Q: What does DFT (r2SCAN) give for a (0001) slab of TiCo₃ (about 8 Å thick) (remark: doubtful)?
A: The magnetization M is 0.8 μ_B/atom.